| Formula | Space group | System | Theory | Density of states within about 0.2 eV of the Fermi level [states/eV per atom] | Energy relative to the unstrained cell [meV/atom] | Mean in-plane stress, positive in tension [GPa] |
|---|---|---|---|---|---|---|
| Th3Si2 | P4/mbm | -2% biaxial strain in the (100) plane | r2SCAN meta-GGA | 0.738 | 11.49 | -3.781 |